{"formula": "Ba₂Ca(BO₃)₂", "sg": "C2/m", "xc": "PBE0", "computed smallest direct band-gap energy Eg,dir [eV]": 6.59, "theoretical density [g/cm³]": 4.70}
{"formula": "ordered ZnTe₀.₅Se₀.₅", "sg": "R3m", "xc": "HSE06 hybrid DFT", "computed smallest direct band-gap energy Eg,dir [eV]": 1.51, "bandgap calculated with spin–orbit coupling (SOC) [eV]": 1.22, "observed": "ZnTe0.5Se0.5 (alloy, F-43m): band gap = 2.12 eV, band gap = 2.3 eV"}